compound & space group & system & theory & remark & result \\
\hline
Ru self-diffusion along the coincidence interface of Ru(0001) with Ta-terminated WC-type TaN(0001) & - & lattices matched 16:13 by surface cells, in-plane rotation 13.9°, TaN lattice strained to fit by 2.2% and 2.2% & r²SCAN & this method missed its lab check; an idealized interface & formation energy of the Ru vacancy 1.39 eV; formation energy of the Ru self-interstitial 4.46 eV \\
bimolecular gas-phase insertion step SiCl₂ + TiCl₄ → Ti(SiCl₃)Cl₃ & - & - & ωB97X-D3(BJ) & - & Ti-Cl distance (reacting bond in the first reactant) 2.16 Å; Ti-Cl Mayer bond order (reacting bond in the first reactant) 1.20; Hirshfeld charge on the Ti in the first reactant 0.42 e \\
GaN (wurtzite), Mg content 8.33% and Zr content 8.33% of cation sites & - & σ = 0, monodomain, single SQS configuration, Ga₄₀Mg₄Zr₄N₄₈ & LDA & not checked against measurements & elastic constant C11 321 GPa; elastic constant C12 138 GPa; elastic constant C13 110 GPa; elastic constant C33 324 GPa; elastic constant C44 83 GPa \\
C14 Laves phase CsNa2 & P63/mmc & r2SCAN structure & PBEsol + Boltzmann transport with a constant mean free path & the same calculation in r2SCAN missed its lab check & ordinary weak-field Hall coefficient at 295 K (negative if electron-like) (field along a) -11.6 ×10⁻¹⁰ m³/C; ordinary weak-field Hall coefficient at 295 K (negative if electron-like) (field along c) -0.220 ×10⁻¹⁰ m³/C; ordinary weak-field Hall coefficient at 295 K (negative if electron-like) (averaged over directions) -7.80 ×10⁻¹⁰ m³/C \\
the gas-phase ion-pair formation e⁻ + Ni(NH3) → Ni⁻ + NH3⁺ + e⁻ & - & - & PBE0-D3(BJ)//ωB97X-D3(BJ) & not checked against measurements; a ground state's spin is unsure & thermochemical threshold energy at 0 K 9.69 eV \\
Lu₂Zn₁₇ & R3̄m & after r2SCAN structural relaxation & LAK + Boltzmann transport with a constant mean free path & the same calculation in r2SCAN missed its lab check; the mean Hall coefficient's sign depends on the scattering that is assumed & ordinary weak-field Hall coefficient at 295 K (negative if electron-like) (field along a) 1.04 ×10⁻¹⁰ m³/C; ordinary weak-field Hall coefficient at 295 K (negative if electron-like) (field along c) 2.83 ×10⁻¹⁰ m³/C; ordinary weak-field Hall coefficient at 295 K (negative if electron-like) (averaged over directions) 1.64 ×10⁻¹⁰ m³/C \\
oxygen vacancy in amorphous In–Ga–Zn–O (In:Ga:Zn = 10:1:1) & - & Δμ = 0 relative to ½O₂, EF = CBM, sample 4 with 177 atoms & HSE06 & a learned potential made the glass; not checked against measurements; a lower path may be missing & lowest formation energy plus long-range migration barrier (charge +2) 2.29 eV \\
SiMeCl3 adsorbed on bare Rh(111) & - & non-dissociative adsorption, θ = 1.01 nm⁻² & r²SCAN+rVV10 & at best metastable, as a reacted form is lower in r2SCAN+rVV10 & net Bader charge on the adsorbate 0.03 e; work function change on adsorption -0.87 eV \\